## chemisorbed O on 1 ML Fe/Ag(111) strained by -4.8%
BEEF-vdW (Quantum ESPRESSO) results
adsorption energy of atomic oxygen at 1/4 monolayer coverage: -3.75 eV
E_ads(O) from 1/4 to 1/2 ML: -3.14 eV
differential O chemisorption energy (1/2 → 1 ML): -2.08 eV
work-function change Δφ at 1/4 monolayer: 0.40 eV
vertical vibrational frequency of oxygen at a coverage of 1/4 monolayer: 331 1/cm

## Si hopping along Ge(for Si⁰)-Si²⁺-O at a rough Si(001)/SiO2 interface (entry 27: Si-Si 2.45 Å, Si-O-Si 142°) at +1.0% strain
PET-MAD (a learned potential) results
formation energy with respect to the atom in crystalline silicon: 2.91 eV
final-state energy relative to the initial state of the hop: -0.583 eV

## Σ13(510) grain boundary in Ir (second structure) with Cl at interstitial site 1 and substitutional Cl at the loose site
LDA (SIESTA, on a learned potential's structure, basis: double-ζ polarised, transmission mesh ang: 130) results
specific GB resistivity γ: 0.684 fΩ m²

## Σ11(113) copper grain boundary containing interstitial carbon at position 1 in a 3-fold supercell
PET-MAD (a learned potential) results
ΔE_seg per defect: -0.685 eV
grain boundary energy: -0.00231 J/m2
excess volume per unit area: 0.216 Å

## HF + F2(HO)Si-OCH3 reaction
OrbMol (a learned potential, on PBE0 structures) results
activation barrier: 0.525 eV
energy of reaction: -0.265 eV

## As hopping along Si²⁺-O-Si³⁺ at a Si(001)/SiO2 interface, model B (across 24: Si-O-Si 152°) at -6.0% strain
PET-MAD (a learned potential) results
formation energy with respect to the atom in crystalline silicon: 4.47 eV
energy barrier for the hop: 1.27 eV

## Cu Σ3(112) grain boundary
LDA (CP2K, unrelaxed, basis: double-ζ polarised, mesh ang: 28, reach ang: 12, transmission mesh ang: 130) results
specific GB resistivity γ: 0.106 fΩ m²

## B_Si at the a-Ti0.50Si0.50/Si contact (plane 4, site 1, 4 Si neighbours, sample 6)
r²SCAN results
dopant-induced volume change ΔV: -11.0 Å3
residual energy after dopant removal: 0.00012 eV
absolute residual volume change after dopant removal: 0.043 Å3

## Al hopping along Si⁰-Si²⁺-O at a rough Si(001)/SiO2 interface (entry 8: Si-Si 2.30 Å, Si-O-Si 132°) with charge +1
r2SCAN (CP2K, on a learned potential's structure) results
final-state energy relative to the initial state of the hop: -1.22 eV
energy barrier for the hop: 0.758 eV

## S for Si in the film (site 2, with 2 Ti, 3 Ge and 2 Si as neighbours) at a contact of amorphous Ti0.50(Si,Ge)0.50 on Si0.5Ge0.5, sample 1
r2SCAN (VASP, relaxed) results
E_seg relative to the bulk: -2.28 eV
n-SBH change: -0.0184 eV
dopant-induced volume change ΔV: 8.05 Å3

## P_Si at the a-Co0.50Si0.50/Si contact (plane 4, site 1, 4 Si neighbours, sample 2)
a tunnelling model on HSE06 with spin–orbit coupling results
decimal logarithm of the specific contact resistivity in ohm cm²: -9.39

## Sb for Si in plane 1 (site 5, with 1 Ti and 4 Si as neighbours) at a contact of amorphous Ti0.50Si0.50 on Si, wide sample 6
r2SCAN (VASP, relaxed) results
E_seg relative to the bulk: -0.535 eV
n-SBH change: -0.0819 eV
dopant-induced volume change ΔV: 7.89 Å3